DFT results

1. amorphous InGaZnO4 generated with a cooling rate of 3 K/ps, In atom (bonded to 6 O; 2.52 Å from the defect) at an O vacancy holding one H (charge -1; as H on metal; the missing O was bonded to 2 Ga and 1 Zn; nearest metals Ga at 1.6 Å, Zn at 1.7 Å, Ga at 2.1 Å, Ga at 3.1 Å and Zn at 3.5 Å): DFT-r2SCAN (remark: such values missed their lab check, which had only other elements; a learned potential made the glass; it may ionize in a larger cell; metals trap two of the electrons, and in HSE06 such forms are almost never as stable as charge +1) ¹¹⁵In quadrupolar coupling constant C_Q 257 MHz, η (EFG) 0.22
2. amorphous In-Zn-O with In:Zn = 2:1, In atom (bonded to 6 O; 2.81 Å from the defect) at an O vacancy holding one H (charge -1; as H on metal; the missing O was bonded to 3 In and 1 Zn; nearest metals Zn at 1.8 Å, In at 1.8 Å, In at 2.2 Å, Zn at 2.9 Å and In at 3.2 Å): LAK on r²SCAN geometries (remark: such values missed their lab check, which had only other elements; a learned potential made the glass; it may ionize in a larger cell; metals trap two of the electrons, and in HSE06 such forms are almost never as stable as charge +1; the sign means little, as η is near 1) ¹¹⁵In quadrupolar coupling constant C_Q 254 MHz
3. amorphous In-Ga-Zn oxide (In:Ga:Zn = 4:2:3), In atom (bonded to 6 O; 3.75 Å from the defect) at interstitial H (charge -1; as a hydroxyl; nearest metals Ga at 2.4 Å, Zn at 2.6 Å, Zn at 2.8 Å, In at 2.9 Å and Ga at 3.0 Å): DFT-r2SCAN (remark: such values missed their lab check, which had only other elements; a learned potential made the glass; metals trap two of the electrons, and in HSE06 such forms are almost never as stable as charge +1) ¹¹⁵In quadrupolar coupling constant C_Q 152 MHz, η (EFG) 0.84
4. amorphous indium gallium zinc oxide with an atomic ratio of In:Ga:Zn = 1:1:2, In atom (bonded to 5 O; to 6 O without the defect; 2.78 Å from the defect) at an O vacancy holding two H (charge +2; as one H on metal and a hydroxyl; the missing O was bonded to 3 In and 1 Zn; nearest metals Zn at 1.9 Å, In at 2.0 Å, In at 2.3 Å, In at 2.9 Å and Zn at 3.7 Å): LAK on r²SCAN geometries (remark: such values missed their lab check, which had only other elements; a learned potential made the glass) ¹¹⁵In quadrupolar coupling constant C_Q -126 MHz
5. amorphous indium gallium zinc oxide with an atomic ratio of In:Ga:Zn = 10:1:1, In atom (bonded to 6 O; 2.56 Å from the defect) at an O vacancy holding two H (charge +2; as one H on metal and a hydroxyl; the missing O was bonded to 2 In, 1 Ga and 1 Zn; nearest metals In at 2.1 Å, Zn at 2.2 Å, In at 2.2 Å, Ga at 2.4 Å and Ga at 3.7 Å): HSE06 on r²SCAN geometries (remark: such values missed their lab check, which had only other elements; a learned potential made the glass) ¹¹⁵In quadrupolar coupling constant C_Q 241 MHz
6. amorphous indium gallium zinc oxide with an atomic ratio of In:Ga:Zn = 1:1:4, In atom (with a share of the trapped electrons; neighbours O at 2.14, 2.15, 2.30 and 2.46 Å; nearest metal In at 2.79 Å; 4.9 Å from the defect) at interstitial H (charge -1; as a hydroxyl; nearest metals In at 2.5 Å, Zn at 2.7 Å, Zn at 2.7 Å, Zn at 2.7 Å and Zn at 2.7 Å): LAK on r²SCAN geometries (remark: such values missed their lab check, which had only other elements; a learned potential made the glass; metals trap two of the electrons, and in HSE06 such forms are almost never as stable as charge +1; includes a lasting rearrangement of the glass) ¹¹⁵In quadrupolar coupling constant C_Q 454 MHz, η (EFG) 0.77
7. amorphous indium gallium zinc oxide with an atomic ratio of In:Ga:Zn = 5:1:6, In atom (bonded to 5 O; 2.55 Å from the defect) at interstitial H (charge -1; as a hydroxyl; nearest metals Zn at 2.4 Å, Zn at 2.5 Å, In at 2.6 Å, In at 2.6 Å and In at 3.1 Å): DFT-r2SCAN (remark: such values missed their lab check, which had only other elements; a learned potential made the glass; it may ionize in a larger cell; metals trap two of the electrons, and in HSE06 such forms are almost never as stable as charge +1; includes a lasting rearrangement of the glass) ¹¹⁵In quadrupolar coupling constant C_Q -91 MHz, η (EFG) 0.57
8. amorphous indium gallium zinc oxide with an atomic ratio of In:Ga:Zn = 5:1:3, In atom (bonded to 6 O; 3.88 Å from the defect) at interstitial H (charge -1; as a hydroxyl; nearest metals Zn at 2.6 Å, In at 2.6 Å, Zn at 3.0 Å, In at 3.0 Å and In at 3.2 Å): DFT-r2SCAN (remark: such values missed their lab check, which had only other elements; a learned potential made the glass; it may ionize in a larger cell; metals trap two of the electrons, and in HSE06 such forms are almost never as stable as charge +1; includes a lasting rearrangement of the glass) ¹¹⁵In quadrupolar coupling constant C_Q -228 MHz, η (EFG) 0.80